First-principles data

According to hybrid DFT (HSE06), rhombohedral lanthanum aluminate [R-3c] has a computed band gap Eg of 5.31 eV. When LaAlO3 (R-3c) is measured, the band gap is 5.6 eV (perovskite).
At the DFT (r2SCAN) level, the (1 1 1) C15 LaNi2 surface (NSP calculation) shows a γ_surf of 1.08 J m-2.
According to r2SCAN+rVV10, MgPtTe [F-43m] has a total magnetic moment per atom of 0.00 μ_B/atom.
According to DFT (r2SCAN), zinc-blende germanium carbide [F-43m] has a computed band gap Eg of 1.89 eV.